First-principles data

a-InGaZnO$_{4}$ model prepared by cooling at 3 K/ps, O atom (bonded to 3 In at 2.05 to 2.17 Å), non-defective cell, melt-quench realization 1 by r²SCAN (remark: such values missed their lab check; a learned potential made the glass) -> nuclear quadrupole coupling constant C_Q of ¹⁷O 4.78 MHz, η$_{Q}$ 0.46